Calculated properties

the reaction ZrBr4* + SiH3* → ZrBr3* + SiH3Br* on Si-terminated ZrSi2(021) (axes c < a < b) by RPBE//rev-vdW-DF2 (remark: this method puts whole depositions too far uphill) → reaction energy E_rxn, non-interacting separate adsorbates 0.62 eV
N5 Ta3 in Cmcm, #63, La substituting for Ta (LaTa), 8f site, CN = 6 (N), mean bond length 2.09 Å, elemental-referenced Δμ_La = -2.82 eV and Δμ_Ta = -1.68 eV by r2SCAN with HSE06 band edges (remark: not checked against measurements) → formation energy at the VBM for charge state +4 1.08 eV
H-Si(111) surface with each top Si atom singly terminated, etch step (*Si)3Si• + IF5(g) → (*Si)3SiF + IF4(g) (the dangling bond taking F from IF5), 1.15 nm² surface cell by HSE06-D3(BJ)//r2SCAN+rVV10 with a ωB97M-V cluster correction (remark: r2SCAN+rVV10 missed its lab check on barriers; semilocal DFT tends to lower or remove radicals' barriers) → activation energy from the adsorbed state 0.27 eV, barrier height relative to the separated reactants 0.04 eV
Nb1 Si2 in P6₂22, #180, Sc in solid solution, chemical potentials bounded by the elemental phases or spontaneous vacancy formation, competing compounds not considered by PBEsol on r2SCAN geometries (remark: the same calculation in r2SCAN missed its lab check; this route is in doubt) → activation energy for Nb-vacancy-mediated diffusion at equilibrium under Nb-rich conditions, referenced to the most stable site 8.75 eV, equilibrium E_a for Nb-vacancy-assisted diffusion from the ground-state site, Si-rich 6.78 eV